Computed values

We ran hybrid DFT (HSE06) on monoclinic KCoMoS₃ (#11) and found that its computed smallest direct band-gap energy Eg,dir is 1.64 eV.